Computed values

optB88-vdW//rev-vdW-DF2 gives the reaction Ir(MeCp)(chd)* → Ir(cyclo[C(CH2)CHCHCHCH])(chd)* + H* on Ir(111) precovered with 5.0 O per nm² (1.61 nm² cell, chd: 1,3-cyclohexadiene) (remark: the same calculation in rev-vdW-DF2 missed its lab check on clean surfaces' barriers) a forward activation barrier from the adsorbed reactant of 0.93 eV and a TS energy shift, covered minus clean surface, gas-referenced of -0.04 eV.